wurtzite ZnS (P63mc), +1% biaxial strain in the (10-10) plane by DD-RSH-CAM -> computed smallest direct gap 3.871 eV; vs observed: unstrained ZnS (2H, P63mc): band gap 3.91 eV (2 K, gap at Gamma)